AlMe2Cl adsorbed on Si0.5Ge0.5(100)-(2×1), with one Cl on each dimer atom, coverage 0.82 per nm², intact | RPBE-D3//r²SCAN+rVV10 (remark: not checked against measurements; one random arrangement of the alloy; at best metastable, as a reacted form is lower in r2SCAN+rVV10) | adsorption energy with respect to 1/2 (AlMe2Cl)2(g) 0.28 eV
one NO molecule on free-standing monolayer h-BN with a triangular nine-atom hole (six B and three N) whose 9 rim atoms each carry one H | HSE06-D3(BJ) on r²SCAN+rVV10 geometries (remark: r2SCAN+rVV10 missed its lab check on the few such cases measured) | adsorption energy (in its physisorption well on the way out, negative if bound) -0.175 eV | adsorption energy (in its physisorption well on the way in, negative if bound) -0.150 eV
P adsorbed on Rh(110), 1.6 P atoms/nm², most stable site | rev-vdW-DF2 (remark: this method missed its lab check on pure metals) | ΔE_P = E(P*) + (3/2) E(H2, gas) − E(*) − E(PH3, gas) -2.74 eV
adsorbed BH3 on bare Ir(111), coverage 0.98 per nm², intact | vdW-DF2 (remark: the same calculation in r2SCAN+rVV10 missed its lab check; at best metastable, as a reacted form is lower in r2SCAN+rVV10) | E_ads (vs. ½ B2H6) -0.67 eV
atomic H on the Ni-terminated δ-Ni2Si(100) surface, axes b < a < c, 1.9 H atoms/nm², most stable site | rev-vdW-DF2 (remark: this method missed its lab check on pure metals; the clean slab may be magnetic) | ΔE_H = E(H*) − E(*) − ½ E(H2, gas) -0.31 eV
AlMe3 adsorbed on hydroxylated bixbyite In2O3(111), with 3.4 bridging OH per nm², coverage 0.56 per nm², intact | ωB97M-V//r²SCAN+rVV10 (remark: not checked against measurements; at best metastable, as a reacted form is lower in r2SCAN+rVV10) | adsorption energy with respect to half a free trimethylaluminium dimer -1.71 eV
TMA precursor adsorbed on bare Ni(111), coverage 1.20 per nm², intact | rev-vdW-DF2 (remark: the same calculation in r2SCAN+rVV10 missed its lab check; at best metastable, as a reacted form is lower in r2SCAN+rVV10) | adsorption energy with respect to half a free trimethylaluminium dimer -1.05 eV
AlCl3 on the (001) face of fluorinated monoclinic HfO2 with 7.6 bridging F/nm², coverage 0.95 per nm², intact | HSE06-D3//r²SCAN+rVV10 (remark: not checked against measurements; one of several forms of this termination; the surface is metastable, as it has a lower form) | E_ads (vs. ½ Al2Cl6) -1.80 eV
hydrogen-covered AlN(0001), reaction GaCl(g) → GaCl* (adsorption of a growth species), H on three top atoms in four, 1.00 nm² cell | HSE06-D3(BJ)//r²SCAN+rVV10 (remark: not checked against measurements; includes a rearrangement of the surface; other bonds change too) | E_ads (negative for exothermic adsorption) -2.80 eV
BH3(ads) on β-Si3N4(0001), surface termination 6.0 NH2/nm² + 6.0 NH/nm², coverage 0.67 per nm², intact | ωB97M-V//r²SCAN+rVV10 (remark: not checked against measurements) | E_ads (vs. ½ B2H6) -0.73 eV
AlMe3 adsorbed on a free monolayer of MoS2, coverage 0.72 per nm², intact | RPBE-D3//r²SCAN+rVV10 (remark: not checked against measurements) | adsorption energy with respect to half a free trimethylaluminium dimer -0.18 eV
atomic O on the Al-terminated θ-CuAl2(001) surface, 1.4 O atoms/nm², most stable site | rev-vdW-DF2 (remark: this method missed its lab check on pure metals) | energy change on adsorbing one oxygen atom from gaseous H2O, leaving H2 in the gas phase (negative if energy is released) -2.11 eV
adatom of sulfur on the CoSi(100) surface terminated by a mixed cobalt–silicon layer, 1.3 S atoms/nm², most stable site | BEEF-vdW on rescaled rev-vdW-DF2 geometries (remark: the same calculation in rev-vdW-DF2 missed its lab check on pure metals; the clean slab may be magnetic) | energy change on adsorbing one sulfur atom from gaseous H2S, leaving H2 in the gas phase (negative if energy is released) -1.28 eV
HCl/porous graphene (one molecule, free-standing sheet, fused two-ring C10 unit removed, 8 rim atoms with one H each) | HSE06-D3(BJ) on r²SCAN+rVV10 geometries (remark: r2SCAN+rVV10 missed its lab check on the few such cases measured) | E_ads (physisorption, negative = bound) -0.231 eV
trimethylaluminum, Al(CH3)3, on Si(111) with a single F atop each top-layer Si, coverage 0.87 per nm², intact | RPBE-D3//r²SCAN+rVV10 (remark: not checked against measurements; an idealized termination) | adsorption energy with respect to half a free trimethylaluminium dimer 0.12 eV
H-covered GaP(001)-2×2, reaction InCl(g) → InCl* (adsorption of a growth species), one H on each dimer, 1.18 nm² cell | rev-vdW-DF2//r²SCAN+rVV10 (remark: not checked against measurements) | adsorption energy (negative if bound) -0.77 eV